- In5AlAs2P4 (P1), (010)-plane biaxial strain: -0.5%: HSE06 conduction-band effective mass 0.09 mₑ
- LaInSeTe (R3m): HSE06 calculated smallest direct gap 2.091 eV, shear modulus (VRH average) 16.37 GPa, E_Hill 41.02 GPa, elastic stiffness coefficient c11 54.51 GPa, elastic stiffness coefficient c12 16.09 GPa, elastic stiffness coefficient c13 17.47 GPa
- V3Cr3Sb2 (R32): PET-MAD-S 1.6 (machine-learned potential) atomic volume 14.0 A^3/atom
- Li2GeTe3 (Cc): AK13 calculated bandgap energy 1.03 eV
- Cu5Zn4In (P4/mmm), [110] axis strained by +1.6%, remaining dimensions unchanged: PBEsol calculated bandgap energy 0.00 eV
- Mn6Bi2P (P-62m), FM ordering: PBEsol density of states within about 0.2 eV of the Fermi energy 0.642 states/eV per atom, spin polarisation of the electronic states near the Fermi level -41.45 %, highest spin moment of any atom 2.874 Bohr magnetons
- Ba2ScSnO6 (Fm-3m): PBEsol density of states within about 0.4 eV of the Fermi energy 0.715 states/eV per atom
- MgZnSe2 (P4/mmm): SevenNet-0 (machine-learned potential) elastic stiffness coefficient c44 35.58 GPa, VRH Poisson's ratio 0.296, polycrystalline longitudinal sound velocity 4.659 km s⁻¹, polycrystalline transverse sound velocity 2.509 km s⁻¹, Debye temperature from elastic wave velocities 305.7 K
- C12H12Cl12 (P-1): optPBE-vdW direction-averaged hole mass mh (harmonic mean) 3.501 mₑ
- Sc6Bi2SbTe3 (C2/m), (001)-plane biaxial strain: -4.5%: HSE12s+SOC density of states within about 0.4 eV of the Fermi energy 0.431 states/eV per atom
- RuIrNi3Al5 (P4mm), +3% (001) biaxial strain, out-of-plane dimension fixed: r²SCAN calculated bandgap energy 0.00 eV
- Pb3Be4S3Te4 (R3m): PBEsol formation energy -0.34 eV atom⁻¹
- Ca2CdZnSe4 (Pmm2): r²SCAN atomic volume 30.3 A^3/atom
- Cr3S4 (R-3), at a pressure of 2 GPa: r²SCAN lattice parameter a 8.698 Å, c 10.08 Å, calculated density 4.286 g/cm³, average distance from each atom to its closest neighbor 2.263 Å, smallest first-neighbour distance of chromium 2.261 Å, maximum first-shell bond length around chromium 2.940 Å [lab value: Cr3S4 (brezinaite, C2/m) at ambient pressure: density 4.11 g/cm³]
- Sc4AgNi2Cd (R-3m), constrained to the Sc4AgNi2Zn lattice: PBEsol B0 121 GPa
- Ca3SeO6 (R-3): TASK conduction-band effective mass 1.07 mₑ